Calculated properties

HISS gives MgPd2In (Fm-3m) an electronic density of states near the Fermi level (within about 0.2 eV) of 0.293 states/eV per atom and an average Fermi velocity of 12.30 10⁵ m/s. DFT-PBEsol gives magnesium rhodium oxide (MgRh2O6) (P-31m, #162) an electronic density of states near the Fermi level (within about 0.2 eV) of 0.881 states/eV per atom, an isotropic shear modulus μ (Hill approximation) of 62.00 GPa, an E_VRH of 159.9 GPa, a C11 of 236.6 GPa, a C12 of 104.5 GPa and a C13 of 91.66 GPa. LDA+SOC gives aluminum rhodium silicide (AlRh2Si) (P4/mmm, #123) an electronic density of states near the Fermi level (within about 0.2 eV) of 0.336 states/eV per atom and an average Fermi velocity of 5.660 10⁵ m/s. M11-L predicts that Cu3SbS4 (P-43m, #215) has an electronic density of states near the Fermi level (within about 0.2 eV) of 0.228 states/eV per atom. DFT-HSE06 gives intermetallic YAu4Sn (P6/mmm, #191) (remark: doubtful: the k-mesh, or the interpolation on it, may be too coarse) an electronic density of states near the Fermi level (within about 0.2 eV) of 0.326 states/eV per atom. MGGAC gives Hf2SnSe4Te2 (P3m1) an electronic density of states near the Fermi level (within about 0.2 eV) of 0.114 states/eV per atom. DFT-r2SCAN predicts that SrCr2C2 (I4/mmm) (+1% biaxial strain in the (001) plane, other dimensions held) has an electronic density of states near the Fermi level (within about 0.2 eV) of 0.396 states/eV per atom, a spin polarization P close to the Fermi level of 20.53 %, a maximum site-projected spin moment of 1.879 Bohr magnetons, a strain energy of 1.535 meV per atom and a half-trace of the in-plane stress tensor (compression negative) of 2.071 GPa. WC gives hafnium boride (HfB) (Cmcm, #63) (lattice fixed to that of NbB) an electronic density of states near the Fermi level (within about 0.2 eV) of 0.587 states/eV per atom and an average Fermi velocity of 4.167 10⁵ m/s. DFT (LDA) gives intermetallic TaNb4Mo (Cmmm, #65) (ε_[100] = -2%, uniaxial) an electronic density of states near the Fermi level (within about 0.2 eV) of 1.198 states/eV per atom. r²SCAN+D3(BJ) predicts that Ta2CTe2 (R-3m) has an electronic density of states near the Fermi level (within about 0.2 eV) of 0.230 states/eV per atom. DFT-HSE06 predicts that Ga2AsSb (P4/nmm, #129) (remark: doubtful) has an electronic density of states near the Fermi level (within about 0.2 eV) of 0.245 states/eV per atom. optB86b-vdW gives intermetallic Ta3Nb5Au2 (Amm2, #38) (external pressure of 4 GPa) an electronic density of states near the Fermi level (within about 0.2 eV) of 0.909 states/eV per atom.